Computed values

[r2SCAN ΔSCF on r2SCAN+rVV10 geometries] α-cristobalite SiO2(101) with 2.4 OSiMe3 and 2.4 OH per nm², C atom (in a molecule with no bond to the surface; bonded to 2 H, N and C) of intact adsorbed BuNH2, coverage 0.61 per nm² (remark: its lab check passed, but had no case like this; one of several forms of this termination): BE(C 1s) relative to E_vac of the surface prior to adsorption (single-line experimental calibration) = 290.52 eV